- La3Cu (space group P4/mmm), (110) facet, 5.1 Å film: r2SCAN meta-GGA surface energy σ 0.70 J/m2